Calculated properties

Crystal; Space group; System; Functional; Remark; A(⁹¹Zr) principal value (smallest in magnitude) [MHz]; Intermediate-magnitude principal value of the ⁹¹Zr hyperfine tensor [MHz]; ⁹¹Zr principal hyperfine coupling constant of largest magnitude [MHz]
monoclinic ZrO2; P21/c; C on O's site next to Mg on Zr's site, charge +1, spin 1/2, on the O site with 3 Zr at a mean 2.09 Å, about C1 symmetry, nucleus: Zr with 6 O at 2.02 to 2.33 Å and 1 C at 2.36 Å, 2.36 Å from the atom with the most spin; HSE06 hybrid DFT; "this charge is never the stable one; the isotropic part is numerically unsure by about 3 MHz; the isotropic part lacks core polarization"; 1.06; 7.79; -15.9